Computed values

Formula; Case; Theory; Remark; Result
otherwise H-covered Si(001)-2×1 with rebonded SB steps; reaction Si2H6(g) → SiH3* + SiH3* (dissociative adsorption) at two neighbouring rebonded atoms at a step's foot (bare Si and bare Si), 4.73 nm² cell; transition-state theory on RPBE//r²SCAN+rVV10; r2SCAN+rVV10 missed its lab check on barriers; "log10 of the rate of crossing the barrier in s⁻¹ (from the gas at 1 Torr, per free site, 400 °C) -2.0; log10 of the rate of crossing the barrier in s⁻¹ (from the gas at 1 Torr, per free site, 600 °C) -0.9; log10 of the rate of crossing the barrier in s⁻¹ (from the gas at 1 Torr, per free site, 800 °C) -0.3; log10 of the rate of crossing the barrier in s⁻¹ (from the gas at 1 Torr, per free site, 1000 °C) 0.2"
Si0.5Ge0.5 (001) 2x1, clean, fully strained to Si, in-plane strain −2.0%; reaction PH3(g) → PH2* + H* (dissociative adsorption) at the two atoms of one dimer (bare Ge and bare Ge), 2.36 nm² simulation cell; transition-state theory on RPBE//r²SCAN+rVV10; "r2SCAN+rVV10 missed its lab check on barriers; one random arrangement of the alloy"; "log10 of the rate of crossing the barrier in s⁻¹ (from the gas at 1 Torr, per free site, 400 °C) -2.0; log10 of the rate of crossing the barrier in s⁻¹ (from the gas at 1 Torr, per free site, 600 °C) -0.9; log10 of the rate of crossing the barrier in s⁻¹ (from the gas at 1 Torr, per free site, 800 °C) -0.2; log10 of the rate of crossing the barrier in s⁻¹ (from the gas at 1 Torr, per free site, 1000 °C) 0.3"
hydroxylated (101) face of α-cristobalite (SiO2) bearing 4.9 Q³ silanols per nm²; "etch step (*O)2ZrF2 + HCl(g) → (*O)ZrClF2···*OH (HCl adding across the Zr-O back bond; once the site has reacted with 1 HF; Zr in place of the reacting Si atom; the site also has a dative bond to *OH), lateral cell size: 1.63 nm²"; transition-state theory on RPBE//r²SCAN+rVV10; r2SCAN+rVV10 missed its lab check on barriers; "log10 of the rate of crossing the barrier in s⁻¹ (from the gas at 1 Torr, per free site, 250 °C) 0.1; log10 of the rate of crossing the barrier in s⁻¹ (from the gas at 1 Torr, per free site, 600 °C) 1.2"